Computed values

When KBaBiCdO6 (F-43m) is calculated with G0W0@r2SCAN, the band narrowing at EF from r2SCAN to G0W0 is 14 %, the r2SCAN+G0W0 occupied QP bandwidth is 7.57 eV and the G0W0 quasiparticle weight at the Fermi level (r2SCAN starting point) is 0.48.
When CaNbO3 (Pnma) is calculated with G0W0@r2SCAN, the band narrowing at EF from r2SCAN to G0W0 is 8 %, the r2SCAN+G0W0 occupied QP bandwidth is 0.94 eV and the G0W0 quasiparticle weight at the Fermi level (r2SCAN starting point) is 0.60.